Calculated properties

crystal, space group, functional, result
tetragonal Hf-Ti-Pd compound HfTiPd, #129, r²SCAN, mean net atomic charge of Ti from Bader analysis 0.83 e; mean net atomic charge of Pd from Bader analysis -1.51 e
triclinic C₂₆H₃₂N₄NiO₄P₂S₄, #2, r2SCAN+rVV10, mean net atomic charge of N from Bader analysis -1.32 e; mean net atomic charge of H from Bader analysis 0.11 e; mean net atomic charge of Ni from Bader analysis 1.03 e; mean net atomic charge of C from Bader analysis 0.16 e; mean net atomic charge of P from Bader analysis 2.64 e; mean net atomic charge of O from Bader analysis -1.26 e
cubic Ir-In compound Ir₃In₇, #229, r²SCAN, mean net atomic charge of Ir from Bader analysis -1.28 e; mean net atomic charge of In from Bader analysis 0.55 e
tetragonal CsInPo₂, #140, r2SCAN+rVV10, mean net atomic charge of Cs from Bader analysis 0.73 e; mean net atomic charge of In from Bader analysis 0.67 e; mean net atomic charge of Po from Bader analysis -0.70 e
triclinic C₂₀H₄₀N₄P₂, #2, r2SCAN+rVV10, mean net atomic charge of C from Bader analysis 0.13 e; mean net atomic charge of H from Bader analysis 0.01 e; mean net atomic charge of P from Bader analysis 1.36 e; mean net atomic charge of N from Bader analysis -1.46 e
monoclinic IrLa₄PSe₂, #10, r2SCAN+rVV10, mean net atomic charge of La from Bader analysis 1.61 e; mean net atomic charge of Ir from Bader analysis -1.90 e; mean net atomic charge of P from Bader analysis -1.79 e; mean net atomic charge of Se from Bader analysis -1.37 e
rhombohedral C₉H₁₂F₉OP, #161, r2SCAN+rVV10, mean net atomic charge of C from Bader analysis 0.39 e; mean net atomic charge of H from Bader analysis 0.08 e; mean net atomic charge of P from Bader analysis 3.19 e; mean net atomic charge of O from Bader analysis -1.53 e; mean net atomic charge of F from Bader analysis -0.68 e
RhTi2S4, C2/m, r²SCAN, mean net atomic charge of Rh from Bader analysis 0.46 e; mean net atomic charge of Ti from Bader analysis 1.71 e; mean net atomic charge of S from Bader analysis -0.97 e
monoclinic SrIn₂As₂ (strontium indium arsenide), #10, r2SCAN+rVV10, mean net atomic charge of Sr from Bader analysis 1.45 e; mean net atomic charge of In from Bader analysis 0.55 e; mean net atomic charge of As from Bader analysis -1.27 e
Cr3Si-type HgZr₃, -, r²SCAN, mean net atomic charge of Zr from Bader analysis 0.68 e; mean net atomic charge of Hg from Bader analysis -2.03 e
tetragonal Br₂EuF₂Sr, #99, r2SCAN+rVV10, mean net atomic charge of Sr from Bader analysis 1.66 e; mean net atomic charge of Eu from Bader analysis 1.62 e; mean net atomic charge of Br from Bader analysis -0.78 e; mean net atomic charge of F from Bader analysis -0.86 e
orthorhombic Ca₅Sb₄ (calcium antimonide), #64, r2SCAN+rVV10, mean net atomic charge of Ca from Bader analysis 1.39 e; mean net atomic charge of Sb from Bader analysis -1.74 e